First-principles data

YPtCl7 (yttrium platinum chloride) (R3) was studied in r2SCAN+D4, where its net magnetization equals 0.00 Bohr magnetons per atom.